We ran GGA-PBEsol on SnGe7Si4 (P3m1) and found that its shear modulus (Hill average) is 44.62 GPa, its Young's modulus (Hill average) is 111.1 GPa, its elastic constant C11 is 134.1 GPa, its elastic constant C12 is 44.09 GPa and its elastic constant C13 is 33.48 GPa.

We ran PET-OMat-S+D3(BJ) (machine-learned potential) on Bi5 Sb1 Se1 Te8 (No. 8) and found that its shear modulus (Hill average) is 17.84 GPa, its Young's modulus (Hill average) is 46.48 GPa and its Poisson's ratio (Hill average) is 0.302.

We ran r2SCAN+D3(BJ) on Na2HF (P4/mmm) and found that its shear modulus (Hill average) is 29.65 GPa, its Young's modulus (Hill average) is 71.25 GPa, its energy of mixing from NaF and NaH in the Fm-3m structure is 7.733 meV/atom, its Poisson's ratio (Hill average) is 0.202, its longitudinal speed of sound in a polycrystal is 6.026 km/s and its transverse speed of sound in a polycrystal is 3.684 km/s.

We ran PET-OMat-S (machine-learned potential) on Fe2 Hf1 Mo1 Sb2 (No. 160) and found that its shear modulus (Hill average) is 70.21 GPa, its Young's modulus (Hill average) is 180.4 GPa, its elastic constant C11 is 233.1 GPa, its elastic constant C12 is 85.40 GPa, its elastic constant C13 is 99.29 GPa and its elastic constant C33 is 222.9 GPa.

When Cs4Ba5Na3 (Amm2) is calculated with MACE-MPA-0 (machine-learned potential), the shear modulus (Hill average) is 1.98 GPa, the Young's modulus (Hill average) is 5.28 GPa, the highest zone-centre vibration of the computed cell is 87.57 cm⁻¹ and the energy of mixing from CsBa2 and CsNa2 in the P63/mmc structure is 19.29 meV/atom.

When ilmenite NaNbO3 is calculated with GGA-PBE, the shear modulus (Hill average) is 38.27 GPa, the Young's modulus (Hill average) is 98.59 GPa, the elastic constant C11 is 192.3 GPa, the elastic constant C12 is 91.63 GPa, the elastic constant C13 is 27.28 GPa and the elastic constant C33 is 94.07 GPa.

When Ag2 Na2 Se1 Te1 (No. 99) is calculated with GGA-PBEsol, the shear modulus (Hill average) is 15.24 GPa, the Young's modulus (Hill average) is 40.12 GPa, the elastic constant C11 is 67.80 GPa, the elastic constant C12 is 13.33 GPa, the elastic constant C13 is 27.14 GPa and the elastic constant C33 is 57.21 GPa.

We ran PET-MAD-S 1.6+D3(BJ) (machine-learned potential) on CuAu-ordered InGaP2 (P-4m2) and found that its shear modulus (Hill average) is 39.41 GPa, its Young's modulus (Hill average) is 100.5 GPa, its energy of mixing from InP and GaP in the F-43m structure is 26.23 meV/atom, its Poisson's ratio (Hill average) is 0.274, its longitudinal speed of sound in a polycrystal is 5.285 km/s and its transverse speed of sound in a polycrystal is 2.946 km/s.

When CrFeB8 (P2/m) is calculated with MACE-MPA-0 (machine-learned potential), the shear modulus (Hill average) is 201.3 GPa, the Young's modulus (Hill average) is 485.4 GPa, the Poisson's ratio (Hill average) is 0.206, the longitudinal speed of sound in a polycrystal is 11.08 km/s, the transverse speed of sound in a polycrystal is 6.744 km/s and the elastic Debye temperature is 1144 K.

We ran PET-MAD-S 1.6 (machine-learned potential) on Ca1 F4 Pb1 (No. 11) and found that its shear modulus (Hill average) is 22.23 GPa, its Young's modulus (Hill average) is 58.47 GPa, its Poisson's ratio (Hill average) is 0.315, its longitudinal speed of sound in a polycrystal is 3.630 km/s, its transverse speed of sound in a polycrystal is 1.887 km/s and its elastic Debye temperature is 258.8 K.

We ran EAM (force field) on Al1 Co1 Cu1 Ti1 (No. 25) (remark: doubtful: it relaxed to a cell whose proportions differ from the given one's by over 8%) and found that its shear modulus (Hill average) is 31.93 GPa, its Young's modulus (Hill average) is 86.78 GPa, its Poisson's ratio (Hill average) is 0.359, its longitudinal speed of sound in a polycrystal is 5.025 km/s, its transverse speed of sound in a polycrystal is 2.359 km/s and its elastic Debye temperature is 325.9 K.

When B6 Ta2 V1 (No. 166) is calculated with r²SCAN, the shear modulus (Hill average) is 224.1 GPa, the Young's modulus (Hill average) is 540.2 GPa, the highest zone-centre vibration of the computed cell is 875.3 cm⁻¹, the energy of mixing from VB2 and TaB2 in the P6/mmm structure is 11.31 meV/atom, the Poisson's ratio (Hill average) is 0.205 and the longitudinal speed of sound in a polycrystal is 7.742 km/s.